Computed values

| compound | system | functional | remark | result |
|---|---|---|---|---|
| gaseous SiEt(OMe)3 | name: ethyltrimethoxysilane | G0W0@ωB97X-D3(BJ)//ωB97X-D3(BJ) | - | binding energy of occupied level 7 (counted from the highest, with levels of like energy grouped) 13.1 eV; binding energy of occupied level 8 (counted from the highest, with levels of like energy grouped) 14.5 eV; binding energy of occupied level 9 (counted from the highest, with levels of like energy grouped) 15.0 eV; binding energy of occupied level 10 (counted from the highest, with levels of like energy grouped) 15.3 eV; binding energy of occupied level 11 (counted from the highest, with levels of like energy grouped) 15.6 eV; binding energy of occupied level 12 (counted from the highest, with levels of like energy grouped) 15.9 eV |
| gaseous SiHMe3 | name: trimethylsilane | G0W0@ωB97X-D3(BJ)//ωB97X-D3(BJ) | - | binding energy of occupied level 7 (counted from the highest, with levels of like energy grouped) 16.3 eV |
| gaseous norbornadiene | name: bicyclo[2.2.1]hepta-2,5-diene | G0W0@ωB97X-D3(BJ)//ωB97X-D3(BJ) | - | binding energy of occupied level 7 (counted from the highest, with levels of like energy grouped) 14.4 eV; binding energy of occupied level 8 (counted from the highest, with levels of like energy grouped) 16.2 eV; binding energy of occupied level 9 (counted from the highest, with levels of like energy grouped) 17.0 eV; binding energy of occupied level 10 (counted from the highest, with levels of like energy grouped) 17.5 eV; binding energy of occupied level 11 (counted from the highest, with levels of like energy grouped) 18.6 eV |
| gaseous TiCl3(OSiMe3) | name: trichloro(trimethylsiloxo)titanium | G0W0@ωB97X-D3(BJ)//ωB97X-D3(BJ) | not checked against measurements | binding energy of occupied level 7 (counted from the highest, with levels of like energy grouped) 13.6 eV; binding energy of occupied level 8 (counted from the highest, with levels of like energy grouped) 13.9 eV; binding energy of occupied level 9 (counted from the highest, with levels of like energy grouped) 14.0 eV; binding energy of occupied level 10 (counted from the highest, with levels of like energy grouped) 14.5 eV; binding energy of occupied level 11 (counted from the highest, with levels of like energy grouped) 14.9 eV; binding energy of occupied level 12 (counted from the highest, with levels of like energy grouped) 15.2 eV |
| gaseous Cd(OH) | name: hydroxocadmium | G0W0@ωB97X-D3(BJ)//ωB97X-D3(BJ) | not checked against measurements | binding energy of occupied level 7 (counted from the highest, with levels of like energy grouped) 18.4 eV; binding energy of occupied level 8 (counted from the highest, with levels of like energy grouped) 28.6 eV |
| gaseous RuI2(CO)3 | name: tricarbonyldiiodoruthenium | G0W0@ωB97X-D3(BJ)//ωB97X-D3(BJ) | not checked against measurements | binding energy of occupied level 7 (counted from the highest, with levels of like energy grouped) 11.8 eV; binding energy of occupied level 8 (counted from the highest, with levels of like energy grouped) 15.5 eV; binding energy of occupied level 9 (counted from the highest, with levels of like energy grouped) 16.9 eV; binding energy of occupied level 10 (counted from the highest, with levels of like energy grouped) 17.4 eV; binding energy of occupied level 11 (counted from the highest, with levels of like energy grouped) 17.7 eV; binding energy of occupied level 12 (counted from the highest, with levels of like energy grouped) 20.0 eV |
| gaseous Si(SiMe3)Cl2 | name: dichloro(trimethylsilyl)silicon | G0W0@ωB97X-D3(BJ)//ωB97X-D3(BJ) | not checked against measurements | binding energy of occupied level 7 (counted from the highest, with levels of like energy grouped) 12.0 eV; binding energy of occupied level 8 (counted from the highest, with levels of like energy grouped) 12.4 eV; binding energy of occupied level 9 (counted from the highest, with levels of like energy grouped) 12.8 eV; binding energy of occupied level 10 (counted from the highest, with levels of like energy grouped) 13.8 eV; binding energy of occupied level 11 (counted from the highest, with levels of like energy grouped) 13.9 eV; binding energy of occupied level 12 (counted from the highest, with levels of like energy grouped) 14.3 eV |
| gaseous SiCl2(SMe) | name: dichloro(methanethiolato)silicon | G0W0@ωB97X-D3(BJ)//ωB97X-D3(BJ) | not checked against measurements | binding energy of occupied level 7 (counted from the highest, with levels of like energy grouped) 12.7 eV; binding energy of occupied level 8 (counted from the highest, with levels of like energy grouped) 13.0 eV; binding energy of occupied level 9 (counted from the highest, with levels of like energy grouped) 13.3 eV; binding energy of occupied level 10 (counted from the highest, with levels of like energy grouped) 13.7 eV; binding energy of occupied level 11 (counted from the highest, with levels of like energy grouped) 14.4 eV; binding energy of occupied level 12 (counted from the highest, with levels of like energy grouped) 15.6 eV |
| gaseous Ge(SH) | name: (sulfanyl)germanium | G0W0@ωB97X-D3(BJ)//ωB97X-D3(BJ) | not checked against measurements | binding energy of occupied level 7 (counted from the highest, with levels of like energy grouped) 16.3 eV; binding energy of occupied level 8 (counted from the highest, with levels of like energy grouped) 22.7 eV |
| gaseous As(iPr)3 | name: triisopropylarsine | G0W0@ωB97X-D3(BJ)//ωB97X-D3(BJ) | - | binding energy of occupied level 7 (counted from the highest, with levels of like energy grouped) 14.2 eV; binding energy of occupied level 8 (counted from the highest, with levels of like energy grouped) 14.8 eV; binding energy of occupied level 9 (counted from the highest, with levels of like energy grouped) 15.3 eV; binding energy of occupied level 10 (counted from the highest, with levels of like energy grouped) 15.7 eV; binding energy of occupied level 11 (counted from the highest, with levels of like energy grouped) 17.0 eV; binding energy of occupied level 12 (counted from the highest, with levels of like energy grouped) 19.1 eV |
| gaseous Hf(NMe2)2 | name: bis(dimethylamido)hafnium | G0W0@ωB97X-D3(BJ)//ωB97X-D3(BJ) | not checked against measurements | binding energy of occupied level 7 (counted from the highest, with levels of like energy grouped) 13.9 eV; binding energy of occupied level 8 (counted from the highest, with levels of like energy grouped) 15.2 eV; binding energy of occupied level 9 (counted from the highest, with levels of like energy grouped) 15.5 eV; binding energy of occupied level 10 (counted from the highest, with levels of like energy grouped) 15.5 eV; binding energy of occupied level 11 (counted from the highest, with levels of like energy grouped) 16.0 eV; binding energy of occupied level 12 (counted from the highest, with levels of like energy grouped) 19.9 eV |
| gaseous SnEt2Cl | name: chlorodiethyltin | G0W0@ωB97X-D3(BJ)//ωB97X-D3(BJ) | not checked against measurements | binding energy of occupied level 7 (counted from the highest, with levels of like energy grouped) 13.3 eV; binding energy of occupied level 8 (counted from the highest, with levels of like energy grouped) 13.7 eV; binding energy of occupied level 9 (counted from the highest, with levels of like energy grouped) 14.0 eV; binding energy of occupied level 10 (counted from the highest, with levels of like energy grouped) 14.8 eV; binding energy of occupied level 11 (counted from the highest, with levels of like energy grouped) 15.5 eV; binding energy of occupied level 12 (counted from the highest, with levels of like energy grouped) 15.5 eV |
| gaseous Cu(acac) | name: (acetylacetonato)copper | G0W0@ωB97X-D3(BJ)//ωB97X-D3(BJ) | not checked against measurements | binding energy of occupied level 7 (counted from the highest, with levels of like energy grouped) 11.1 eV; binding energy of occupied level 8 (counted from the highest, with levels of like energy grouped) 12.5 eV; binding energy of occupied level 9 (counted from the highest, with levels of like energy grouped) 12.9 eV; binding energy of occupied level 10 (counted from the highest, with levels of like energy grouped) 13.7 eV; binding energy of occupied level 11 (counted from the highest, with levels of like energy grouped) 13.7 eV; binding energy of occupied level 12 (counted from the highest, with levels of like energy grouped) 14.2 eV |
| gaseous WEtCl5 | name: pentachloro(ethyl)tungsten | G0W0@ωB97X-D3(BJ)//ωB97X-D3(BJ) | not checked against measurements | binding energy of occupied level 7 (counted from the highest, with levels of like energy grouped) 12.8 eV; binding energy of occupied level 8 (counted from the highest, with levels of like energy grouped) 13.6 eV; binding energy of occupied level 9 (counted from the highest, with levels of like energy grouped) 14.0 eV; binding energy of occupied level 10 (counted from the highest, with levels of like energy grouped) 14.2 eV; binding energy of occupied level 11 (counted from the highest, with levels of like energy grouped) 14.5 eV; binding energy of occupied level 12 (counted from the highest, with levels of like energy grouped) 15.2 eV |
| gaseous SiMe3(tBu) | name: (tert-butyl)trimethylsilane | G0W0@ωB97X-D3(BJ)//ωB97X-D3(BJ) | - | binding energy of occupied level 7 (counted from the highest, with levels of like energy grouped) 14.4 eV; binding energy of occupied level 8 (counted from the highest, with levels of like energy grouped) 14.9 eV; binding energy of occupied level 9 (counted from the highest, with levels of like energy grouped) 15.0 eV; binding energy of occupied level 10 (counted from the highest, with levels of like energy grouped) 16.1 eV; binding energy of occupied level 11 (counted from the highest, with levels of like energy grouped) 18.3 eV |
| gaseous Co(PF3)2 | name: bis(trifluorophosphine)cobalt | G0W0@ωB97X-D3(BJ)//ωB97X-D3(BJ) | not checked against measurements | binding energy of occupied level 7 (counted from the highest, with levels of like energy grouped) 8.7 eV; binding energy of occupied level 8 (counted from the highest, with levels of like energy grouped) 8.8 eV; binding energy of occupied level 9 (counted from the highest, with levels of like energy grouped) 9.5 eV; binding energy of occupied level 10 (counted from the highest, with levels of like energy grouped) 12.5 eV; binding energy of occupied level 11 (counted from the highest, with levels of like energy grouped) 13.8 eV; binding energy of occupied level 12 (counted from the highest, with levels of like energy grouped) 13.9 eV |
| gaseous Si(NiPr2) | name: (diisopropylamido)silicon | G0W0@ωB97X-D3(BJ)//ωB97X-D3(BJ) | not checked against measurements | binding energy of occupied level 7 (counted from the highest, with levels of like energy grouped) 12.4 eV; binding energy of occupied level 8 (counted from the highest, with levels of like energy grouped) 13.0 eV; binding energy of occupied level 9 (counted from the highest, with levels of like energy grouped) 13.8 eV; binding energy of occupied level 10 (counted from the highest, with levels of like energy grouped) 14.1 eV; binding energy of occupied level 11 (counted from the highest, with levels of like energy grouped) 14.3 eV; binding energy of occupied level 12 (counted from the highest, with levels of like energy grouped) 15.1 eV |
| gaseous RhH(PF3)4 | name: hydridotetrakis(trifluorophosphine)rhodium | G0W0@ωB97X-D3(BJ)//ωB97X-D3(BJ) | not checked against measurements | binding energy of occupied level 7 (counted from the highest, with levels of like energy grouped) 16.0 eV; binding energy of occupied level 8 (counted from the highest, with levels of like energy grouped) 16.4 eV; binding energy of occupied level 9 (counted from the highest, with levels of like energy grouped) 16.9 eV; binding energy of occupied level 10 (counted from the highest, with levels of like energy grouped) 17.6 eV; binding energy of occupied level 11 (counted from the highest, with levels of like energy grouped) 18.0 eV; binding energy of occupied level 12 (counted from the highest, with levels of like energy grouped) 18.8 eV |
| gaseous C6H5Cl | name: chlorobenzene | G0W0@ωB97X-D3(BJ)//ωB97X-D3(BJ) | - | binding energy of occupied level 7 (counted from the highest, with levels of like energy grouped) 14.9 eV; binding energy of occupied level 8 (counted from the highest, with levels of like energy grouped) 15.8 eV; binding energy of occupied level 9 (counted from the highest, with levels of like energy grouped) 16.1 eV; binding energy of occupied level 10 (counted from the highest, with levels of like energy grouped) 17.6 eV; binding energy of occupied level 11 (counted from the highest, with levels of like energy grouped) 19.7 eV |
| gaseous SiH2(OSiMe3) | name: dihydrido(trimethylsiloxo)silicon | G0W0@ωB97X-D3(BJ)//ωB97X-D3(BJ) | not checked against measurements | binding energy of occupied level 7 (counted from the highest, with levels of like energy grouped) 13.5 eV; binding energy of occupied level 8 (counted from the highest, with levels of like energy grouped) 13.7 eV; binding energy of occupied level 9 (counted from the highest, with levels of like energy grouped) 13.7 eV; binding energy of occupied level 10 (counted from the highest, with levels of like energy grouped) 14.2 eV; binding energy of occupied level 11 (counted from the highest, with levels of like energy grouped) 14.7 eV; binding energy of occupied level 12 (counted from the highest, with levels of like energy grouped) 14.7 eV |
| gaseous ZrCl2(OH)2 | name: dichlorodihydroxozirconium | G0W0@ωB97X-D3(BJ)//ωB97X-D3(BJ) | not checked against measurements | binding energy of occupied level 7 (counted from the highest, with levels of like energy grouped) 13.1 eV; binding energy of occupied level 8 (counted from the highest, with levels of like energy grouped) 13.3 eV; binding energy of occupied level 9 (counted from the highest, with levels of like energy grouped) 17.6 eV; binding energy of occupied level 10 (counted from the highest, with levels of like energy grouped) 24.1 eV; binding energy of occupied level 11 (counted from the highest, with levels of like energy grouped) 30.8 eV; binding energy of occupied level 12 (counted from the highest, with levels of like energy grouped) 38.6 eV |
| gaseous SeBr4 | name: selenium tetrabromide | G0W0@ωB97X-D3(BJ)//ωB97X-D3(BJ) | - | binding energy of occupied level 7 (counted from the highest, with levels of like energy grouped) 15.5 eV |
| gaseous (SiH2O)3 | name: cyclotrisiloxane | G0W0@ωB97X-D3(BJ)//ωB97X-D3(BJ) | - | binding energy of occupied level 7 (counted from the highest, with levels of like energy grouped) 15.8 eV; binding energy of occupied level 8 (counted from the highest, with levels of like energy grouped) 16.2 eV; binding energy of occupied level 9 (counted from the highest, with levels of like energy grouped) 16.9 eV; binding energy of occupied level 10 (counted from the highest, with levels of like energy grouped) 19.8 eV |
| gaseous Mo(CO)2(PH3) | name: dicarbonyl(phosphine)molybdenum | G0W0@ωB97X-D3(BJ)//ωB97X-D3(BJ) | not checked against measurements | binding energy of occupied level 7 (counted from the highest, with levels of like energy grouped) 13.9 eV; binding energy of occupied level 8 (counted from the highest, with levels of like energy grouped) 14.2 eV; binding energy of occupied level 9 (counted from the highest, with levels of like energy grouped) 14.2 eV; binding energy of occupied level 10 (counted from the highest, with levels of like energy grouped) 14.6 eV; binding energy of occupied level 11 (counted from the highest, with levels of like energy grouped) 17.3 eV; binding energy of occupied level 12 (counted from the highest, with levels of like energy grouped) 21.2 eV |